With DFT (r2SCAN), we obtain for ruthenium diboride [No. 59] a formation energy from the elements of -0.31 eV per atom.
With DFT (PBE), we obtain for a thin (010)-oriented layer of tin dioxide (~12 Å thick, outermost O replaced by Se) an avg. NN distance rNN of 2.125 Å, a distance between the outermost atomic planes of 12.22 Å and a nearest-neighbor distance between a substituted site and the rest of the film of 2.454 Å.
With DFT (PBE), we obtain for ZrSi2-type hafnium disilicide (001) (3.7 Å thick film) a surface energy per unit area of 1.59 J m-2.
With PBE+D3(BJ), we obtain for In5SiGa2Te2Se6 [No. 8] (middle impurity pair) (remark: doubtful: the cell, or its vacuum, may be too small for this result) a pairwise interaction energy ΔE_int (positive = repulsive) of -0.143 eV.
Calculations on CaMgSe2 [P4/mmm] with SevenNet-0 (machine-learned potential) yield a Debye characteristic temperature from elastic data of 319.3 K.
Calculations on CdZrCSe (11-20) [No. 156] (6.0 Å thick film) with DFT (PBE) yield an E_vac − E_CBM of 2.53 eV.
Calculations on a neutral vacancy on the magnesium sublattice (site 2 of 2) in Mg3H4O5 [No. 164] (supercell of 48 atoms) with rev-vdW-DF2 (remark: doubtful: the moment doesn't fit the electron count, so bands are partly filled on this k-mesh) yield a computed widest gap in the density of states around EF of 3.830 eV and a computed HOMO-LUMO energy gap ΔEHL of 0.000 eV.
Calculations on LaYO2I2 [No. 74] with PBE+D3(BJ) yield an atomic volume of 24.7 Å3/atom.
Calculations on ZrHf2N4 [No. 160] with DFT (PBEsol) yield a unit-cell edge length a of 6.378 Å and a c lattice constant of 15.68 Å.
Calculations on CoNbO4 (100) [No. 12] (5.8 Å thick film) with DFT (PBEsol) yield an E_vac − E_CBM of 6.71 eV.
With PBE+D3(BJ), we obtain for a neutral Se-on-S antisite in Al4Te2SeS [P3m1] (32-atom cell, from the pure elements) an E_form of 0.30 eV.
With AM05, we obtain for InGaAsSb [No. 156] (remark: doubtful: it includes the strain energy of another functional's geometry) a formation energy from the elements of -0.11 eV per atom.